Simulation summary

[r²SCAN+rVV10] Pnma YScO3(001) on P-4m2 InGaP2(100) [zincblende (110)]: work of separation = 1.51 J m⁻², shortest film–substrate distance = 1.92 Å, interfacial dipole energy = -1.29 eV
[r²SCAN] Cu2GaAlSe4 in I-4: calculated VBM–CBM gap = 0.98 eV [lab value: CuAl0.5Ga0.5Se2 (alloy): band gap = 2.21 eV (single crystal, 10 K, from A exciton series, wavelength-modulated reflectivity)]
[r²SCAN+rVV10] cubic LuPd(110)/cubic CaF2(111) interface: shortest film–substrate distance = 2.16 Å, interfacial dipole energy = 1.25 eV
[r²SCAN+rVV10 with HSE06 band edges] monolayer α-In2Se3 (tetrahedral In down) on Ag(110) (remark: this method failed a lab check: a barrier's change between two contacts, against spectra): electron barrier height = 0.0994 eV, hole barrier height = 1.44 eV
[r²SCAN] Cu3 Li2 in P-1: calculated density = 5.16 g/cm^3, energy above the lowest-energy combination of other phases = 16 meV/atom, E_coh per atom = 2.99 eV atom⁻¹, total DOS at the Fermi energy = 0.30 per eV per atom
[r²SCAN] BaSb on amorphous ZrO2 (remark: a learned potential made the glass): work function of the separated electrode = 2.55 eV, work of separation W_sep without relaxation = 1.60 J m⁻²
[r²SCAN+rVV10] Pm-3m NiAl(110) on Ia-3 La2O3(110): shortest film–substrate distance = 1.85 Å, interfacial dipole energy = 3.51 eV
[HSE06 with spin–orbit coupling] GaP/Al0.375Ga0.625As0.375P0.625 on GaP(001): conduction band offset (Al0.375Ga0.625As0.375P0.625 relative to GaP) = -0.219 eV, valence band offset (GaP relative to Al0.375Ga0.625As0.375P0.625) = -0.0877 eV, calculated Eg(GaP) = 2.22 eV, calculated Eg(Al0.375Ga0.625As0.375P0.625) = 1.91 eV